At the PBE0-D3(BJ) level, gaseous Ca(dmae)2 (dmae: 2-dimethylaminoethoxo) shows a Ca-O distance (centre to ligand) of 2.127 Å, a Ca-N distance (centre to ligand) of 2.520 Å, an intrinsic atomic orbital charge on the central Ca of 1.81 e and a Bader charge on the central Ca of 1.60 e.